Calculated properties

Calculations on K4La3UTe8 (R-3m) with r2SCAN+rVV10 yield a magnetisation of 0.057 T.